DFT-r2SCAN run on G-phase Co16Ta6Si7 (100) surface finished: work function = 4.67 eV
r²SCAN+rVV10 run on ZrGdF7 (P21) finished: energy of formation = -4.20 eV/atom